DFT results

We ran PBE on the (11-20) surface of Mg2SSe [P3m1] (10.3 Å film) and found that its surface formation energy is 0.47 J/m^2.

We ran MACE-MPA-0 (machine-learned potential) on the (100) surface of CdZn4Se5 [I-4m2] (8.2 Å film) and found that its surface formation energy is 0.30 J/m^2.